Calculations on the SiH₂Cl₂* → SiH₂Cl* + Cl* step on Ni-terminated δ-Ni₂Si (100) (indexed with b < a < c) bearing a precoverage of 22.9 Ni per square nanometre (cell cross-section 1.05 nm^2) with RPBE//rev-vdW-DF2 (remark: the path may rise further; only an estimate, as no saddle converged; further bonds break past the saddle) yield an activation energy of the reverse reaction from the separately adsorbed products of 2.17 eV and a transition-state energy referenced to the vapor-phase reactant of 0.05 eV. Calculations on Cl loss from SiCl₂* to give SiCl* and Cl* on the Si-terminated (110) facet of Mo₃Si already carrying 8.9 C adatoms per nm² (cell cross-section 1.35 nm^2) with optB88-vdW//rev-vdW-DF2 (remark: the same calculation in rev-vdW-DF2 missed its lab check on clean surfaces' barriers; the surface itself rearranges; the layer rearranges into a higher form than its reference, and a lower one may exist; the saddle has no imaginary mode on a rigid slab; may include a further rebuilding of the surface) yield an activation energy of the reverse reaction from the separately adsorbed products of 0.47 eV. Calculations on the surface reaction Si₃H₈* + F* ⟶ SiH₃SiH₂SiH₂* + HF* over Si-terminated TaSi₂(10-12) with 15.7 nm⁻² of preadsorbed F (cell cross-section 1.53 nm^2) with optB88-vdW//rev-vdW-DF2 (remark: the same calculation in rev-vdW-DF2 missed its lab check on clean surfaces' barriers; the surface itself rearranges; the layer rearranges into a lower form than its reference; the layer has a lower arrangement that the search missed; the barrier may be far too high, as the path may not begin at the reactant's lowest pose; the layer rearranges into a higher form than its reference, and a lower one may exist; the search may have missed a lower arrangement of the layer; may include a further rebuilding of the surface) yield an activation energy of the reverse reaction from the separately adsorbed products of 1.89 eV. Calculations on the reaction NH* → H* + N* on Ir(211) precovered with 9.1 NH per nm² (1.09 nm² cell) with RPBE//rev-vdW-DF2 (remark: the layer rearranges into a higher form than its reference, and a lower one may exist; the barrier may be too high, as the path starts above the reactants' lowest state) yield an activation energy of the reverse reaction from the separately adsorbed products of 0.89 eV. With optB88-vdW//rev-vdW-DF2, we obtain for the elementary step HCOOH* → COOH* + H* on EtCp-covered Ru(10-15) (1.8 EtCp nm⁻²) (cell cross-section 1.69 nm^2) (remark: the same calculation in rev-vdW-DF2 missed its lab check on clean surfaces' barriers; the saddle is mainly another motion than the bond's breaking) an activation energy of the reverse reaction from the separately adsorbed products of 0.75 eV. With rev-vdW-DF2, we obtain for MoOCl₄* → MoCl₄* + O* on Mo(110) already carrying 10.7 × 10¹⁴ CO/cm² (cell cross-section 1.12 nm^2) (remark: this method missed its lab check on clean surfaces' barriers; it may split as it lands; a ligand has nearly left the adsorbed molecule; the layer rearranges into a higher form than its reference, and a lower one may exist; only an estimate, as no saddle converged) an activation energy of the reverse reaction from the separately adsorbed products of 1.67 eV. With optB88-vdW//rev-vdW-DF2, we obtain for the reaction SiH₄* → SiH₃* + H* on Ru/Si-terminated CsCl-type RuSi(110) with 6.2 CO per nm² preadsorbed (cell cross-section 0.97 nm^2) (remark: the same calculation in rev-vdW-DF2 missed its lab check on clean surfaces' barriers) an activation energy of the reverse reaction from the separately adsorbed products of 0.92 eV, a transition-state energy referenced to the vapor-phase reactant of -0.13 eV and a ΔΔE_TS (covered − clean, each vs. gas phase) of 0.88 eV. Calculations on the elementary step Si₃H₈* → SiH₃SiH₂SiH₂* + H* on the Si termination of tetragonal MoSi₂(112) at 6.5 nm⁻² Br precoverage (cell cross-section 1.24 nm^2) with rev-vdW-DF2 (remark: this method missed its lab check on clean surfaces' barriers; the surface itself rearranges; the layer rearranges into a higher form than its reference, and a lower one may exist; the layer has a lower arrangement that the search missed) yield an activation energy of the reverse reaction from the separately adsorbed products of 1.15 eV.